DFT results

tetragonal CrPdAl2 [P4/mmm] was studied in r2SCAN, where its maximum ρλ over the transport axes equals 39.4 ×10⁻¹⁶ Ω m².
Within r2SCAN shifted to the HSE06 gap, monoclinic CuSe2O5 [P2_1/c] is found to have a n_∞ of 1.90, a clamped-ion dielectric permittivity ε(∞) of 3.63, a n(589 nm) of 1.95, a zero-frequency electronic birefringence Δn(0) of 0.080, a birefringence Δn at 589 nm of 0.087 and an Abbe value of 30.
trigonal BaScPuO6 [P-31c] was studied in r2SCAN, where its effective density of states in the valence band at room temperature equals 7.6e+19 per cm³, its energy separation to the next valence band of the same spin equals 0.09 eV and its energy offset to the valence-band maximum of the other spin channel equals 0.14 eV.
Within r2SCAN+rVV10, Ag2MgAlTe4 [I-4] is found to have an unscreened Drude plasma energy of 2.10 eV, a lowest-energy plasmon of 13.51 eV, an opaque-surface solar absorptance α_sol of 77 %, a light transmittance τ_v of a 10 nm layer of 87 %, a bandwidth of hyperbolic dispersion of 0.00 eV and an average interband contribution to Im(ε) in the 800–2500 nm range of 4.8.
triclinic C30H24N4O2 [P1] was studied in r2SCAN+rVV10, where its avg. Bader vol. (C) equals 10.1 Å^3, its avg. Bader vol. (H) equals 6.2 Å^3, its avg. Bader vol. (O) equals 17.5 Å^3 and its avg. Bader vol. (N) equals 13.7 Å^3.
monoclinic K2Na3GaBr6 [C2/m] was studied in HSE06, where its calculated band gap E_g equals 4.22 eV.
IrPtGa4 [I41/amd] was studied in r2SCAN, where its unscreened Drude plasma energy equals 6.51 eV, its lowest-energy plasmon equals 15.21 eV, its plasmonic quality factor −ε_1/ε_2 at 633 nm equals 2.1, its opaque-surface solar absorptance α_sol equals 26 %, its light transmittance τ_v of a 10 nm layer equals 49 % and its bandwidth of hyperbolic dispersion equals 0.00 eV.
Within r2SCAN, orthorhombic RhIr3ZnB3 [Pmmm] is found to have an imaginary dielectric function ε_2 (interband only) at 3 eV of 15 and an imaginary dielectric function ε_2 (interband only) at 5 eV of 11.
tetragonal SrZn2Ga2 [I4/mmm] was studied in r2SCAN, where its absolute value of the nuclear quadrupole coupling constant of zinc equals 4.34 MHz, its highest-frequency Zn NQR line equals 1.30 MHz, its V_zz at the Ga nucleus equals -5.42 ×10²¹ V/m², its EFG asymmetry (Ga) equals 0.00, its absolute value of the nuclear quadrupole coupling constant of gallium equals 22.4 MHz and its highest-frequency Ga NQR line equals 11.2 MHz.
Within r2SCAN, AlPO4-31 [R-3] is found to have a 3p orbital population per Al atom (occupied states) of 0.7, a centre of gravity of the occupied Al 3p states with respect to the top of the valence band of -4.29 eV, a 3p orbital population per P atom (occupied states) of 1.1, a centre of gravity of the occupied P 3p states with respect to the top of the valence band of -5.09 eV, a 2p orbital population per O atom (occupied states) of 5.1 and a centre of gravity of the occupied O 2p states with respect to the top of the valence band of -2.60 eV.
Within r2SCAN, monoclinic V2Ni5Pt5 [C2/m] is found to have a μ_V of -0.77 μB.
monoclinic Ba2Au2Ga [C2/m] was studied in r2SCAN, where its CIE 1976 lightness equals 81, its colour parameter a* equals -1, its b* equals 14 and its CIELAB chroma C* equals 14.
orthorhombic ScNbRh2Bi2 [Pmn2_1] was studied in r2SCAN, where its stiffness matrix element C44 equals 53.5 GPa, its stiffness matrix element C55 equals 52.5 GPa and its stiffness matrix element C66 equals 51.6 GPa.
La2Ru3RhGe4 [P-4m2] was studied in r2SCAN, where its optical reflectivity R at 450 nm equals 39 %, its optical reflectivity R at 550 nm equals 49 %, its optical reflectivity R at 633 nm equals 46 % and its optical reflectivity R at 650 nm equals 46 %.
Within r2SCAN, trigonal Ni2Ga2Ge [P-3m1] is found to have a ħω_p of 5.08 eV, a root-mean-square Fermi velocity of 6.95 ×10⁵ m/s, a λ × ρ_0 of 14.1 ×10⁻¹⁶ Ω m², a ħω_p,min of 3.81 eV, a largest intraband plasma frequency of 5.60 eV and a resistivity × MFP along the best axis of 12.0 ×10⁻¹⁶ Ω m².
rhombohedral GeF3 [R-3] was studied in r2SCAN, where its atomic volume equals 13.6 Å^3/atom.